Simulation summary

HSE06-D3(BJ)//r2SCAN+rVV10 with a ωB97M-V cluster correction gives the etch step (*N)2(*NH)Si(OH) + H2O(g) + NH3(g) → (*N)2Si(OH)2···*NH2 + NH3(g) (H2O adding across the Si-N back bond (to *NH), with NH3 as the proton's relay) on β-Si₃N₄(0001) with surface group densities of 6.0 nm⁻² for NH₂ and 6.0 nm⁻² for NH (cell area 1.50 nm²) (remark: r2SCAN+rVV10 missed its lab check on barriers; a higher saddle may lie on the way; a lower path may exist; the saddle covers only a later part of the step) a ΔE‡ relative to the adsorbed reactants of 2.79 eV and an energy of the transition state with respect to the infinitely separated reactants of 1.92 eV.
r2SCAN+rVV10 gives the etch step (*Ge)(*GeH)2Ge• + FNO(g) → (*Ge)(*GeH)2GeF + NO(g) (the dangling bond taking F from FNO) on H-Ge(110) surface with each top Ge atom singly terminated (cell area 1.36 nm²) (remark: this method missed its lab check on barriers; a lower path may exist; no saddle was found; semilocal DFT tends to lower or remove radicals' barriers) an energy barrier measured from the path's initial state of 0.00 eV and an effective activation energy Ea,eff (largest rise from any state to any subsequent state, desorption included) of 0.13 eV.
rev-vdW-DF2//r2SCAN+rVV10 predicts that the reaction H* + H* → H2(g) (recombinative desorption) at two bonded surface atoms (Ga-H and As-H) on otherwise bare In₀.₅Ga₀.₅As(110) (1.46 nm² supercell) (remark: r2SCAN+rVV10 missed its lab check on barriers; a higher saddle may lie on the way; one random arrangement of the alloy) has an activation barrier of 1.21 eV and a barrier for the back reaction of the adsorbed products of 1.35 eV.
PBE0-D3(BJ) on r2SCAN+rVV10 geometries gives the reaction Ga-O + NH3 → Ga-NH2 + H-O of one molecule with one Ga-O bond in a-Ga₂O₃ (one representative bond, d(Ga–O) = 1.88 Å, forming ∠Ga–O–Ga = 123° and 136°, attacked Ga bound to 4 O, leaving O to 3 Ga) (remark: barely checked against measurements; a learned potential made the glass; other bonds change too; probably about 0.2 eV too low, to judge by coupled cluster on molecules; the search is unsure in glasses with a metal; includes the molecule's move from another atom, where it may react more easily; the attacked bond doesn't fully break) an activation barrier ΔE‡ referenced to the molecule's most stable precursor state at the bond of 1.63 eV.
HSE06-D3(BJ)//r2SCAN+rVV10 predicts that the reaction SbH* → Sb* + H* (decomposition of an adsorbed fragment; the group's H moves to a surface Ge atom that is bonded to its site) bridging neighbouring atoms of two dimers in one row (Ge and Ge) on otherwise clean Si(001)-2×1 with a top layer of Ge (cell area 2.36 nm²) (remark: r2SCAN+rVV10 missed its lab check on barriers; a state with two lone dangling bonds may have a lower, spin-polarized form) has an activation energy of 0.78 eV and a reverse barrier height of 0.93 eV.
PBE0-D3(BJ) on r2SCAN+rVV10 geometries predicts that the reaction Si-O + HF → Si-F + H-O of one molecule with one Si-O bond in a-La₂Si₂O₇ (attack on Si in one SiO4 unit, breaking a representative 1.61 Å bond to O with 1 Si and 3 La neighbors at 94°, 96° and 145° to that bond) (remark: barely checked against measurements; a learned potential made the glass; other bonds change too; probably about 0.2 eV too low, to judge by coupled cluster on molecules; the search is unsure in glasses with a metal; includes the molecule's move from another atom, where it may react more easily; the attacked bond doesn't fully break) has an activation barrier ΔE‡ referenced to the molecule's most stable precursor state at the bond of 1.27 eV.
ωB97M-V//r2SCAN+rVV10 predicts that the ligand transfer F* + AlH(CH3)2 → H* + AlF(CH3)2, which hands H to a top La atom (originally bonded to 9 F) on (0001) LaF₃ surface (1.33 nm² supercell) (remark: r2SCAN+rVV10 missed its lab check on barriers; a higher saddle may lie on the way; a lower path may exist; other bonds change too; the barrier may be largely the molecule's release from another site; the saddle may be that of another motion) has an intrinsic barrier from the adsorbed state of 0.92 eV, an ETS − E_separated reactants of -0.85 eV, an ETS − E_products(ads) of 0.40 eV and an Ea,overall (largest rise from any state to a later one, incl. desorption) of 2.28 eV.
RPBE//r2SCAN+rVV10 gives the reaction Mg(C5H5)2(g) + H* → MgC5H5* + C5H6(g) (exchange with a surface group; the molecule's C atom bonds to the surface group's H atom, and the rest of the molecule stays on the surface) at a surface N adatom on H-covered GaN(0001)-2×2 with N adatoms (1.05 nm² cell) (remark: not checked against measurements; the saddle covers only part of the step) an Ea, largest rise from a local minimum to a saddle point of 1.56 eV and a reverse reaction barrier, largest minimum-to-saddle-point rise of 0.59 eV.